At the r2SCAN+rVV10 level, Ti(OiPr)4 adsorbed on bare monoclinic ZrO2(-111) (coverage 0.56 per nm², intact) (remark: at best metastable, as a reacted form is lower in r2SCAN+rVV10) shows a shortest O-Zr bond length between adsorbate and surface of 2.26 Å, a shortest Ti-O bond length between adsorbate and surface of 1.96 Å, a largest change in titanium-oxygen bond length on adsorption of 0.148 Å and a largest change in carbon-oxygen bond length on adsorption of 0.034 Å.